With r2SCAN+rVV10, we obtain for O-covered W(110) at a coverage of 1.2 O atoms/nm², starting from the clean surface (0.85 nm² cell) (remark: from a provisional projection) a mean O-W ICOHP for added oxygen bonded to 3 W of -4.21 eV and an average covalent bond order ICOBI between O and W for newly added O bonded to 3 W of 0.52.